Computed values

crystal, space group, case, theory, remark, result, measured
Ca3PClBr2, P4/mmm, -, hybrid DFT (HSE06), -, computed band gap 2.61 eV, -
VMo8, I4/mmm, +1.6% biaxial strain in the (001) plane, PET-OMat-S (machine-learned potential), -, strain energy 11.34 meV per atom; mean in-plane stress σ∥ (positive = tensile) 7.151 GPa, -
orthorhombic Ni5Ag3, Pmm2, -, DFT-PBEsol, -, total magnetic moment per atom 0.28 μB/atom, -
tetragonal Cu5SnSi, P4/mmm, "uniaxially strained by -3% along [110], zero transverse strain", DFT (LDA), -, density of states within about 0.2 eV of the Fermi energy 0.278 states/eV per atom, -
orthorhombic Zr2Zn3Al3, Pmmm, "+1.5% biaxial strain in (100), no Poisson relaxation", DFT-PBEsol, -, density of states within about 0.2 eV of the Fermi energy 0.303 states/eV per atom; strain energy 5.645 meV per atom; mean in-plane stress σ∥ (positive = tensile) 3.731 GPa, -
monoclinic CdMnSe2, Cm, under biaxial strain of +1.6% in the (001) plane, DFT-PBEsol, -, volume per atom 26.2 Å^3/atom, -
trigonal SrCl2, P-3m1, -, HSE06+D3, -, computed band gap 6.52 eV, SrCl2 (Fm-3m): band gap = 7.5 eV
tetragonal Ti4CoCu8Al3, P4/mmm, 8 GPa, HSEsol, doubtful: the cell isn't fully relaxed, total magnetic moment per atom 0.36 μB/atom, -
triclinic HfZrPdS6, P1, under biaxial strain of +2% in the (010) plane, WC, -, hole effective mass (harmonic mean over directions) 0.658 m₀, -
tetragonal NpCuPO, P4/nmm, uniaxial strain ε = +1.6% along [001], DFT-PBEsol, -, average Poisson strain -0.471 %, -
Mn4Hg2SeTe5, Cm, -, DFT-PBEsol, -, density of states within about 0.4 eV of the Fermi energy 0.411 states/eV per atom; electron spin polarization in an energy window around EF -62.55 %; largest atomic spin magnetic moment 4.294 μ_B, -
hexagonal CePt2Zn3, P6/mmm, under biaxial strain of -3% in the (0001) plane, DFT (LDA), -, density of states within about 0.2 eV of the Fermi energy 1.187 states/eV per atom; largest atomic spin magnetic moment 0.001 μ_B, -